{"compound": "wurtzite AlN", "space_group": "P6_3mc", "system": "S-for-N substitution neighboring a missing Al atom, net spin 1 μB at charge -1 and 0 μB at charge -2", "method": "DD-r2SCAN", "transition level above valence band (-1/-2) [eV]": 3.05, "transition level below conduction band (-1/-2) [eV]": 3.59}
{"compound": "α-quartz SiO2", "space_group": "P3_221", "system": "C-for-Si substitution neighboring a Ge-for-Si substitution, net spin 1 μB at charge +1 and 0 μB at charge 0", "method": "r2SCAN meta-GGA", "remark": "this method missed its lab check", "transition level above valence band (+1/0) [eV]": 0.04, "transition level below conduction band (+1/0) [eV]": 6.56}